Simulation summary

crystal	symmetry	case	functional	calculated E_g (direct) [eV]	experiment
pyrite-type SnO2	-	-	GW (G0W0@PBE)	1.237	SnO2 (P42/mnm): band gap = 3.6 eV (n-type)
monoclinic NaOH	-	(001)-plane biaxial strain: +1%	HSE06	4.813	-
LiRbSO	P3m1	with the lattice vectors of KLiSO	revPBE	0.882	-
GaIn5Se5S	P3m1	uniaxially strained by +1.5% along [1-100]	HSE06@PBE	0.703	-